First-principles data

tetragonal WCo2Ni (P4/mmm, no. 123), [001] axis strained uniaxially by +1.2% by r²SCAN+rVV10 -> calculated band gap E_g 0.00 eV
BaLa2Ir (R-3m), +1% biaxial strain in the (0001) plane, other dimensions held by HSE06 -> calculated band gap E_g 0.00 eV
trigonal VHf3S4Te4 (P3m1, no. 156), +3.6% [11-20]/[0001] shear strain by mBEEF -> calculated band gap E_g 0.00 eV
Al (Im-3m), at 10 GPa by r2SCAN -> calculated band gap E_g 0.00 eV [experiment: Al (phase not stated) at ambient pressure: band gap = 0 eV (a metal, no gap)]
monoclinic C2H4Sb4 (Cc, no. 9), P = 1.5 GPa by rVV10 -> calculated band gap E_g 0.38 eV
tetragonal ordered Hg0.8Zn0.2Se0.2Te0.8 (I-4m2, no. 119), biaxial ε_∥ = +1%, (001) plane by SOGGA -> calculated band gap E_g 0.00 eV
Pb3ZnSe4 (P-43m) by LDA -> calculated band gap E_g 0.00 eV
orthorhombic HfGeSeTe3 (Cmc2_1, no. 36), P = 4 GPa by HSE06+D3(BJ) -> calculated band gap E_g 0.52 eV